First-principles data

When Fe2 Ir3 Rh3 [No. 47] is calculated with r2SCAN, the Fe-site field-gradient asymmetry parameter is 0.00.
When TlAuHfTe3 [P21/m] is calculated with r²SCAN+rVV10, the Hf-site field-gradient asymmetry parameter is 0.14.
When Pt1 Rh2 [No. 71] is calculated with r2SCAN, the Rh-site field-gradient asymmetry parameter is 0.09, the zz component of the Pt electric-field-gradient tensor in its principal axis system is -1.57 ×10²¹ V/m² and the Pt-site field-gradient asymmetry parameter is 0.40.
We ran r2SCAN on Ca2 Co1 Ga4 Ir3 [No. 115] and found that its Co-site field-gradient asymmetry parameter is 0.11.
We ran r2SCAN on Ir2 Sc1 Ta1 [No. 6] and found that its Ta-site field-gradient asymmetry parameter is 0.50.
We ran r2SCAN on Lu1 Ni1 Os1 Si2 [No. 119] and found that its Si-site field-gradient asymmetry parameter is 0.50.
We ran r2SCAN on Pd1 Pt4 Ta1 [No. 12] and found that its Pd-site field-gradient asymmetry parameter is 0.06.
When Al2 Si2 Y3 [No. 71] is calculated with r2SCAN, the Al-site field-gradient asymmetry parameter is 0.47 and the Si-site field-gradient asymmetry parameter is 0.42.
We ran r2SCAN on Fe1 Ir5 Mg2 Si2 [No. 127] and found that its Si-site field-gradient asymmetry parameter is 0.69.
We ran r²SCAN+rVV10 on Cl6 Hg2 Li1 Rb1 [No. 148] and found that its Li-site field-gradient asymmetry parameter is 0.00.
When Pd1 Pt1 Ti2 Zn4 [No. 115] is calculated with r2SCAN, the Pt-site field-gradient asymmetry parameter is 0.00.
We ran r2SCAN on Ga3 Pt1 Si2 Y3 [No. 189] and found that its Y-site field-gradient asymmetry parameter is 0.16, its zz component of the Pt electric-field-gradient tensor in its principal axis system is 1.87 ×10²¹ V/m² and its Pt-site field-gradient asymmetry parameter is 0.00.